We ran AM05 on Mg4S2SeTe in P4mm and found that its enthalpy of formation is -1.2 eV per atom. When MgBeSn2P2As2 in P1 is calculated with HSE06, the mean atomic volume is 23 Å^3/atom. We ran r2SCAN on LiIrTe2 in P-3m1 (+2.25% shear strain between [11-20] and [1-100]) and found that its mean nearest-neighbor separation is 2.746 Å, its shortest Li nearest-neighbour distance is 2.923 Å and its longest Li–neighbour distance in the first coordination sphere is 3.018 Å. We ran r2SCAN+D3(BJ) on MoVS2Se2 in P3m1 and found that its computed band gap is 0.0 eV. When HfCo2B2 in I4/mmm is calculated with PBEsol, the lowest zone-center optical phonon frequency (negative if imaginary) is 174.8 cm^-1, the ab-plane electron-phonon resistivity at 300 K is 10.56 uOhm cm, the c-axis electron-phonon resistivity at 300 K is 4.553 uOhm cm, the e-ph coupling constant is 0.221 and the electron mean free path at 300 K is 13.06 nm. When RhCuTe4 in P2/m is calculated with r2SCAN+D3(BJ), the enthalpy of formation is -0.3 eV per atom. When Ge2Si3C3 in P3m1 ([11-20]–[1-100] shear strain: +3%) is calculated with PBEsol, the computed band gap is 0.0 eV. When MgBe3C8 in Immm is calculated with rVV10, the enthalpy of formation is 0.6 eV per atom. We ran r2SCAN on CaHfN2 in R-3m and found that its mean atomic volume is 13 Å^3/atom. When Zr3Ru3Ir3AlIn2 in Imm2 is calculated with r2SCAN, the enthalpy of formation is -0.8 eV per atom. We ran rVV10 on Hf2Sn3S4Se6 in P3m1 and found that its directionally averaged hole effective mass (harmonic mean) is 0.296 m0, its VRH shear modulus G is 19.93 GPa, its isotropic Young's modulus in the Voigt–Reuss–Hill (VRH) scheme is 50.39 GPa, its elastic tensor component C11 is 109.9 GPa and its elastic tensor component C12 is 27.74 GPa. We ran MACE-MPA-0 (machine-learned potential) on Rh5Ni in P4/mmm (ε_[001] = -2%, uniaxial) and found that its lowest zone-center optical phonon frequency (negative if imaginary) is 98.48 cm^-1.